Calculated properties

DFT (r2SCAN) run on Sc8NiCu2 (space group C2/m) (remark: the magnetic order is undecided) finished: net spin moment = 0.2 μB/atom
DFT (r2SCAN) run on Rh2O3 (space group R-3c) finished: shear modulus of elasticity = 112 GPa, E-modulus = 293 GPa
DFT (r2SCAN) run on Ta7Mo5 (space group Cmmm) finished: hydrogen adsorption energy calculated with the r²SCAN functional = -1.126 eV
DFT (r2SCAN) run on Bi5Al3Br12 (space group R-3c) finished: mass per unit volume = 4.95 g/cm³, energy relative to competing phases = 12 meV/atom, E_coh = 2.83 eV atom⁻¹
DFT (r2SCAN) run on Y2PtGa (space group P2_1/m) finished: mass per unit volume = 8.02 g/cm³, energy relative to competing phases = 28 meV/atom, E_coh = 5.22 eV atom⁻¹, electronic density of states at the Fermi level N(E_F) = 0.69 per eV per atom
DFT (r2SCAN) run on MgHfB4 (space group P6/mmm) finished: net spin moment = 0.0 μB/atom
DFT (PBEsol) run on Sc2GaTe (space group Cmcm) finished: shear modulus of elasticity = 45 GPa, E-modulus = 112 GPa
DFT (r2SCAN) run on Fe6Ga2B (space group P-62m) finished: mass per unit volume = 7.73 g/cm³, energy relative to competing phases = 21 meV/atom, E_coh = 4.57 eV atom⁻¹, electronic density of states at the Fermi level N(E_F) = 0.64 per eV per atom